Simulation summary

Within PBE, CoPtAl2 (P4/mmm) (+2% biaxial strain in the (001) plane, other dimensions held) is found to have an average nearest-neighbor distance ⟨dNN⟩ of 2.588 Å, a shortest Co–X distance (X in the first shell) of 2.555 Å and a maximum first-shell bond length around cobalt of 2.555 Å. Within WC, LT-TiPtGe is found to have an average electron effective mass of 0.54 mₑ. Within PBEsol, TiSiO4 (P2) (remark: doubtful) is found to have an orientationally averaged effective hole mass (harmonic average) of 2.259 mₑ. Hg4Zn4S3Te5 (P3m1) (+1.2% uniaxial strain along [1-100]) was studied in PBEsol, where its volume equals 27.8 Å³ per atom.